RhPtNiGa (F$\bar{4}$3m)
functional: PBEsol
lowest optical phonon at the zone centre (negative if imaginary): 134.1 cm⁻¹

La$_{3}$W$_{2}$N$_{6}$ (I4/mmm)
functional: PBEsol
lowest optical phonon at the zone centre (negative if imaginary): 74.45 cm⁻¹

Mg$_{3}$PdGa$_{2}$Al$_{3}$ (P$\bar{6}$2m)
functional: PET-OMat-S (machine-learned potential)
lowest optical phonon at the zone centre (negative if imaginary): 101.8 cm⁻¹

Hf$_{2}$FeCu (Fm$\bar{3}$m)
functional: PET-OMat-S (machine-learned potential)
lowest optical phonon at the zone centre (negative if imaginary): 113.1 cm⁻¹

RbLiSnCl$_{6}$ (P312)
functional: SevenNet-0 (machine-learned potential)
lowest optical phonon at the zone centre (negative if imaginary): 49.56 cm⁻¹

V$_{5}$RuFe$_{4}$ (P4/mmm)
functional: PBEsol
lowest optical phonon at the zone centre (negative if imaginary): 67.05 cm⁻¹

Hf$_{2}$Ta$_{2}$C$_{3}$ (C2/m)
functional: PBEsol
lowest optical phonon at the zone centre (negative if imaginary): 123.1 cm⁻¹

Sc$_{6}$Sb$_{3}$AsSe$_{2}$ (C2/m)
functional: PBEsol
lowest optical phonon at the zone centre (negative if imaginary): 77.07 cm⁻¹

Y$_{3}$PtZn$_{3}$Si$_{2}$ (P$\bar{6}$2m)
functional: PBEsol
lowest optical phonon at the zone centre (negative if imaginary): 99.76 cm⁻¹

Zn$_{5}$SSe$_{2}$Te$_{2}$ (I$\bar{4}$m2)
functional: Stillinger-Weber (force field)
lowest optical phonon at the zone centre (negative if imaginary): 55.26 cm⁻¹

ZnGaSnSb3 (Imm2)
functional: SevenNet-0 (machine-learned potential)
lowest optical phonon at the zone centre (negative if imaginary): 34.55 cm⁻¹

Zr$_{4}$FeCu$_{3}$ (P4/mmm)
functional: PBEsol
lowest optical phonon at the zone centre (negative if imaginary): 47.73 cm⁻¹